Calculated properties

| Compound | Symmetry | System | Theory | Remark | Result |
|---|---|---|---|---|---|
| Ca3Zn2Si4 | C2/m | (0 1 0) face, slab thickness = 4.1 Å | DFT (LDA) | - | density of states within about 0.2 eV of the Fermi level 0.629 states/eV per atom |
| Heusler ScPd2In | Fm-3m | (110) surface, 9.2 Å film | HISS | doubtful: it includes the strain energy of another functional's geometry | surface energy 1.3 J/m² |
| Pb6SSe2Te3 | P1 | Bi incorporated on the Te sublattice (site 2 of 3), 1-in-6 replacement | DFT-HSE06 | doubtful: it includes the strain energy of another functional's geometry | substitution energy 1.8 eV |
| Mo2SSe2Te | Cm | 2D sheet, 2L | HISS | doubtful | ionization energy 5.9 eV |